Calculated properties

According to SevenNet-l3i5 (machine-learned potential), a nitrogen substitutional in diamond cubic silicon (site fraction 1/54) has a substitution energy of 1.54 eV.